Sn(PF6)F [P1] | HSE06 hybrid DFT | calculated band gap Eg 6.24 eV
La3SbO7 [Cmcm] | HSE06 hybrid DFT | calculated band gap Eg 4.62 eV
Fr2RbScCl6 [Fm-3m] | HSE06 hybrid DFT | calculated band gap Eg 5.74 eV
Li2SmHoTe4 [P2/m] | HSE06 hybrid DFT (remark: 4f levels left out) | calculated band gap Eg 1.45 eV
In2HfF6 [P-3m1] | HSE06 hybrid DFT | calculated band gap Eg 3.90 eV
Rb3SmSc2Te6 [C2/m] | HSE06 hybrid DFT (remark: 4f levels left out) | calculated band gap Eg 1.70 eV
BaGa2Si2O8 [C2/c] | HSE06 hybrid DFT | calculated band gap Eg 6.00 eV
C16H10ClCuN5O [P-1] | HSE06 hybrid DFT | calculated band gap Eg 2.30 eV
Rb4PdP2S8 [P-1] | HSE06 hybrid DFT | calculated band gap Eg 2.85 eV
RbKIn2Te4 [I422] | HSE06 hybrid DFT | calculated band gap Eg 1.79 eV
Mg3Al14O24 [Cm] | HSE06 hybrid DFT | calculated band gap Eg 6.44 eV
BiInTaO6 [P4_2nm] | HSE06 hybrid DFT | calculated band gap Eg 0.00 eV
La10RuAl3 [P6_3/mmc] | r2SCAN meta-GGA | calculated band gap Eg 0.00 eV
Ba2Mn2Bi2O [P63/mmc] | HSE06 hybrid DFT | calculated band gap Eg 1.24 eV
CeMgPd5P2 [P4/mmm] | HSE06 hybrid DFT | calculated band gap Eg 0.00 eV
Ti4PdAu [P4/mmm] | r2SCAN meta-GGA | calculated band gap Eg 0.00 eV